crystal	symmetry	case	functional	remark	result
amorphous InGaZnO₄	-	Ga atom (neighbours O at 1.84, 1.85 and 1.87 Å; H at 1.57 Å; nearest metal Zn at 2.96 Å; 1.57 Å from the defect) at an O vacancy holding one H (charge +1; as H on metal; the missing O was bonded to 1 In, 1 Ga and 2 Zn; nearest metals Ga at 1.9 Å, In at 2.3 Å, Zn at 2.6 Å, Zn at 3.1 Å and In at 3.6 Å)	DFT-r2SCAN	such values missed their lab check; a learned potential made the glass; includes a lasting rearrangement of the glass	C_Q(⁷¹Ga) -19.7 MHz; asymmetry parameter η of the electric field gradient tensor 0.61
gaseous ScCl2	-	-	ωB97M-V//PBE0-D3(BJ)	-	spin multiplicity of the ground state 2
C	Fd-3m	N on C's site, charge +1	DFT-HSE06	-	N-C bond length (4 nearest C atoms) 1.54 Å; harmonic nitrogen–carbon stretch constant for the 4 closest carbon atoms 7.7 eV/Å²
[Cr(H₂O)₆]3+ + C₂H₈N₂ = [Cr(C₂H₈N₂)(H₂O)₄]3+ + 2 H₂O (aqueous)	-	ligand, in any protonation state: ethylenediamine	PBE0-D3(BJ)/SMD//B3LYP-D4 with 12 explicit outer waters	the same calculation in ωB97M-V/SMD missed its lab check; the method's mean absolute error on like measurements is 2.2 log units; a structure keeps a stray imaginary mode	log K for binding at 25 °C 12.3
amorphous SiO₂ surface bearing 4.1 OH groups per nm²	-	inhibitor layer of butyl(dimethylamino)dimethylsilane (bound by SiMe2(nBu)(NMe2) + H* → SiC6H15* + C2H7N), slab cell with a surface area of 1.45 nm²	ωB97M-V//r2SCAN+rVV10	r2SCAN+rVV10 missed its lab check on layers' densities and losses; one patch of a glass that a learned potential made; the slab has a lower form	differential adsorption reaction energy per molecule, 0 → 0.7 molecules/nm² (negative = exothermic) -1.35 eV; differential adsorption reaction energy per molecule, 0.7 → 1.4 molecules/nm² (negative = exothermic) -1.16 eV; differential adsorption reaction energy per molecule, 1.4 → 2.1 molecules/nm² (negative = exothermic) -1.40 eV; differential adsorption reaction energy per molecule, 2.1 → 2.8 molecules/nm² (negative = exothermic) -0.79 eV
WSi₂	I4/mmm, No. 139	freestanding [110]-oriented nanowire, 0.82 nm in diameter,, 18 atoms/cell, cell formula W₆Si₁₂	DFT-r2SCAN	not checked against measurements; partly reconstructed from the ideal cut	formation energy per atom relative to the parent bulk crystal at 0 K 0.874 eV/atom; excess energy per unit nominal surface area at 0 K 2.15 J/m²
pair of neutral F and S atoms in vacuum	-	lowest-energy state found, with respect to the isolated atoms	scalar-relativistic LDA	not checked against measurements	V(r = 0.1 Å) 10702.9 eV; V(r = 0.125 Å) 7511.9 eV; V(r = 0.15 Å) 5547.7 eV; V(r = 0.2 Å) 3298.8 eV; V(r = 0.25 Å) 2083.3 eV; V(r = 0.3 Å) 1374.7 eV
Ga–P bond scission in Ga(OH)₂(H₂O)-PH₂, a molecular model of GaP, via acidic hydrolysis with H₃O⁺ in water	-	1 further explicit water, etchant at 1 mol/L, hydrolysis	DLPNO-CCSD(T)/CBS//B3LYP-D4 plus ωB97M-V/SMD solvation	this method missed its lab check; the metal has fewer neighbors than in many solids, so may react far more easily than its film; the metal may hold too few waters; with so few waters the separated reactants lie too high, so the etchant seems too reactive; ωB97M-V's barriers on metals are below measured ones	Gibbs free energy of activation ΔG‡ at 25 °C for the greatest climb from the reactants or any previously reached minimum 62.8 kJ mol⁻¹; base-10 logarithm of the per-bond Eyring rate in s⁻¹ at 25 °C and an etchant concentration of 1 mol L⁻¹ 1.8
amorphous HfO₂ surface bearing 6.7 OH groups per nm²	-	reaction O-[C4H12NSi]* + HfCp2Me2 → O-Hf(C5H5)2Me* + [C4H12NSi]Me (HfCp2Me2 = bis(cyclopentadienyl)dimethylhafnium) at a full inhibitor layer of bis(dimethylamino)dimethylsilane (bound by SiMe2(NMe2)2 + H* → SiC4H12N* + C2H7N; 1.7 per nm²), less one molecule per cell,, slab cell with a surface area of 1.19 nm²	r2SCAN+rVV10	not checked against measurements; an unconfirmed saddle; one patch of a glass that a learned potential made; other bonds change too	transition-state energy referenced to the reactants at infinite separation 1.56 eV; activation energy Ea referenced to the adsorbed state 2.73 eV
second transition state in the aqueous cleavage of the Si-O bond of Si(OH)2-O in the ring Si(OH)2O(SiH2O)4 (a cluster model of SiO2) by acid hydrolysis with H3O⁺	-	3 further explicit waters, etchant at 1 mol/L, associative path; at this point: H transfer	ωB97M-V/SMD//B3LYP-D4	-	Wiberg bond order between the central Si and the leaving O 0.45; central Si atomic charge (IAO) 1.88 e; charge of the departing O atom in the intrinsic atomic orbital basis -0.89 e
amorphous Ta₂O₅ surface bearing 4.7 OH groups per nm²	-	reaction O-H* + HfCpCl3 → O-Hf(C5H5)Cl2* + HCl (HfCpCl3 = trichloro(cyclopentadienyl)hafnium), surface cell area 1.27 nm², p = 10 Pa	transition-state theory on HSE06-D3(BJ)//r2SCAN+rVV10	r2SCAN+rVV10 missed its lab check on sticking probabilities; one patch of a glass that a learned potential made; other bonds change too; the slab has a lower form; with estimated vibrations	log10 of the reverse rate constant in s⁻¹ at 250 °C 9.7; log10 of the reaction probability at 250 °C 0.0
*CH₃C(O)CHCHCHCH + *O → *CH₃C(O)CHCHCHC + *OH on Rh(211)	-	-	rev-vdW-DF2	not checked against measurements	reaction energy relative to isolated adsorbed species, without coadsorbate interactions -0.71 eV
monoclinic Ga₂O₃	-	N interstitial defect (Nᵢ), total magnetization (μB): 0 for q = +3, 1 for q = +2, metastable minimum for q = +3	DFT-r2SCAN	the same atoms are lower as another defect; this method missed its lab check	triple donor level (3+/2+) above Ev 0.37 eV; triple donor level (3+/2+) below Ec 2.66 eV
free-standing (101) slab of polar orthorhombic (Pca21) Hf₀.₅Zr₀.₅O₂ with 16 cation layers	-	polarization along the c axis, alternating Hf/Zr layers, bare surfaces	r2SCAN on r2SCAN+rVV10 geometries	not checked against measurements; unsure, as the film's gap is nearly or fully closed in r2SCAN+rVV10; includes the effect of the field from its faces' net charge; it may have no barrier to the lower form; only metastable	slab energy in excess of the bulk crystal divided by the total area of both surfaces 2.167 J/m²; E_rel (reference: bulk monoclinic P21/c) 365.7 meV per cation
Al-terminated RuAl(100) with one Ru atom 4.3 Å below the surface replaced by Br	-	-	rev-vdW-DF2	this method missed its lab check on pure metals	substitution energy ΔE_sub (Br source: HBr gas minus 0.5 H₂, Ru sink: solid Ru) 3.42 eV
perovskite-phase SrTiO₃ with Ba occupying 3 of the Sr sites in 4 formula units	-	lowest arrangement found, (001) film clamped to the lattice of LaNiO3, space group P4mm	HSE06 on r2SCAN+rVV10 geometries	not checked against measurements; for one orientation of the dopants	computed bandgap energy 3.49 eV
gas-phase reaction SiF4 + NH3 → SiF3(NH2) + HF	-	-	CCSD(T)//PBE0-D3(BJ)	not checked against measurements; the barrier from the reactants' complex may be much higher	ΔH^‡ at 298 K for one step, referenced to isolated reactants 116.5 kJ mol⁻¹
pristine (100) surface of TiN	-	reaction Ru(dmbd)(CO)3 → Ru(dmbd)(CO)2* + CO* (Ru(dmbd)(CO)3 = tricarbonyl(2,3-dimethylbutadiene)ruthenium) at a full inhibitor layer of acetic acid (bound by AcOH → C2H3O2* + ½ H2; 5.6 per nm²), surface cell area 1.78 nm², p = 10 Pa	transition-state theory on optB88-vdW//r2SCAN+rVV10	not checked against measurements; from a constrained structure, not a true saddle; its electronic state is in doubt; with estimated vibrations	Arrhenius activation energy at 250 °C, relative to the adsorbed state 3.28 eV; base-10 logarithm of the unimolecular rate constant from the adsorbed state in s⁻¹ at 250 °C -19.8
one Ag atom on substrate-free monolayer 1H-MoS₂ with one vacant Mo site	-	at the saddle point for penetration through the sheet	r2SCAN+rVV10	-	atom–sheet distance, measured from the sheet's mid-plane 0.00 Å; Bader effective charge of Ag, positive for electron loss 0.43 e; Hirshfeld magnetic moment of Ag 0.05 μB; spin moment of the whole cell (N↑ − N↓) 1 μB; nearest-neighbor Ag–S distance 2.56 Å; nearest-neighbor Ag–Mo distance 3.07 Å
silicon nitride Si-N scission by HF₂⁻ with NH₄⁺ (aqueous, cluster model Si(NH₂)₃-NHSiH₃)	-	reactants plus 3 explicit H2O, preformed etchant complex conc. 1 M, associative mechanism	PBE0-D3(BJ)/SMD//B3LYP-D4	this method missed its lab check; in ωB97M-V/SMD it lies below a neighboring minimum, so is no barrier from that side	G(TS2) − G(separated reactants) for H transfer at 25 °C -15.2 kJ mol⁻¹; ΔG(TS4) vs. separated reactants (Si–N cleavage, 25 °C) 2.4 kJ mol⁻¹
polar Pca2_1 Hf₀.₅Zr₀.₅O₂(001) slab between the (110) faces of two tungsten electrodes shorted together	-	8 cation planes thick, ordered alloy, bcc W strained to fit the film, single domain, polarization counted from cubic fluorite, with Si in place of all the outermost cations at its top interface, polarized away from the top interface, planes counted from the interface that the polarization points away from	r2SCAN+rVV10	not checked against measurements; an interface reacted	layer-projected DOS at the Fermi energy, cation layer 7 0.0084 per eV per cation; layer-projected DOS at the Fermi energy, cation layer 8 0.21 per eV per cation
N vacancy near the interface of Si₃N₄ deposited on the polar faces of GaN	-	Si₃N₄/GaN interface #2 (N-polar, (000-1)), 4.0 Å on the amorphous Si₃N₄ side, bonded to 3 Si	HISS	one site in one model; a metastable level in HSE06; the same calculation in HSE06 missed its lab check	energy of the +2/+1 transition level relative to the valence-band edge of GaN 1.69 eV; energy of the +1/0 transition level relative to the valence-band edge of GaN 4.04 eV
wurtzite ZnS with 16.7% Ca on the cation sublattice	-	cell and ions relaxed to zero stress, single Zn₄₀Ca₈S₄₈ SQS cell	r2SCAN+rVV10	not checked against measurements	unit-cell parameter a 3.918 Å; unit-cell edge c 6.267 Å
fourth transition state in the aqueous cleavage of the Ge-O bond of Ge(OH)2F-OSiH3 (a cluster model of SiGe's oxide) by F⁻	-	3 further explicit waters, etchant at 1 mol/L, associative path; at this point: Ge-O breaks	ωB97M-V/SMD//B3LYP-D4	-	Wiberg bond order between the central Ge and the leaving O 0.13; central Ge atomic charge (IAO) 1.77 e; charge of the departing O atom in the intrinsic atomic orbital basis -0.88 e
β-Si₃N₄	P6₃/m, No. 176	Au interstitial defect (Auᵢ), minimum-energy configuration at every charge state	DFT-HSE06	the supercell may bias an open shell's anisotropy; not checked against measurements	hydrostatic strain-induced shift in formation energy for charge state q = 0 at ΔV/V = -1.5% 128 meV; hydrostatic strain-induced shift in formation energy for charge state q = 0 at ΔV/V = +1.5% -124 meV; change in defect formation energy at -2% biaxial strain in the (001) plane for charge state 0 390 meV; change in defect formation energy at +2% biaxial strain in the (001) plane for charge state 0 -338 meV; strain-induced shift in formation energy for charge state q = 0, uniaxial stress along [100], ε = -1% 52 meV; strain-induced shift in formation energy for charge state q = 0, uniaxial stress along [100], ε = +1% -52 meV
O vacancy in the interfacial region of orthorhombic Hf₀.₅Zr₀.₅O₂(100) on amorphous SiO₂	-	5.0 Å into the amorphous SiO2 from interface 1, total charge 0, reaction: Si-Si + H2 → Si-H + H-Si	r2SCAN+rVV10	one path at one site in one model; may include a change elsewhere in the stack; not checked against measurements	initial-state energy relative to the isolated neutral site and gas-phase H₂ -0.10 eV; ETS − E(site⁰) − E(H₂, gas) 1.89 eV; energy of the final state with respect to the neutral site plus free H₂ -0.96 eV
AlHCl₂(a) → AlHCl(a) + Cl(a) on the Al-terminated (110) face of Al₃Ta	-	-	harmonic transition-state theory on optB88-vdW//rev-vdW-DF2	the same calculation in rev-vdW-DF2 missed its lab check on barriers	log10 kf(200 °C) in s⁻¹ 7.1; log10 kf(300 °C) in s⁻¹ 8.1; log10 kf(400 °C) in s⁻¹ 8.8; log10 of the reverse rate constant in s⁻¹ at 300 °C, per site at unit coverages 12.6; log₁₀ of the surface reaction probability per collision from the gas phase at 300 °C 0.0
12.5% Si-substituted polar orthorhombic ZrO₂ (Pca21) with layer-by-layer dopant filling of adjacent cation planes normal to a	-	Zr₂₈Si₄O₆₄ supercell, zero stress	r2SCAN+rVV10	not checked against measurements	mean optical dielectric constant 4.90
Σ = 3 (111) symmetric tilt boundary about [1-10] in bcc molybdenum decorated with interstitial nitrogen	-	GB coverage of one N atom per 0.17 nm², uniaxial strain along the GB normal at 0 K with no lateral strain, 30-site bicrystal supercell, shortest dimension 4.5 Å, 14 Å between GBs, zero strain at the solute-free bicrystal length, positive in tension	RPBE	-	normal stress σ at a strain of 0% -4.0 GPa; normal stress σ at a strain of 3% 7.0 GPa; normal stress σ at a strain of 6% 15.4 GPa; normal stress σ at a strain of 9% 21.8 GPa; normal stress σ at a strain of 12% 23.2 GPa; normal stress σ at a strain of 15% 26.7 GPa
aqueous oxidation of the Si-Si bond of Si(GeH3)2(OH)-SiH3 (a cluster model of SiGe) by HO2⁻	-	1 M etchant, +3 explicit H2O, multi-step oxidation	B3LYP-D4/C-PCM	this method missed its lab check	Gibbs free energy at 25 °C of the upper point relative to the lower point (points taken from the ωB97M-V barrier) 50.2 kJ mol⁻¹
[In(CHN₄)(H₂O)₅]²⁺(aq)	-	octahedral, singlet, ligand bound by 1 ring N; ligand, in any protonation state: tetrazolate	ωB97M-V/SMD//B3LYP-D4 with no outer waters	-	In–ligand Wiberg bond order (ring N donor) 0.45; lowest Wiberg index between indium and an aqua ligand 0.30; largest In–water Wiberg bond order 0.32
gas-phase dissociative attachment (e + C₂F₅COF → FCO + C₂F₅⁻)	-	parent molecule: pentafluoropropionyl fluoride	PBE0-D3(BJ)//ωB97X-D3(BJ)	not checked against measurements	0 K thermochemical threshold energy 1.91 eV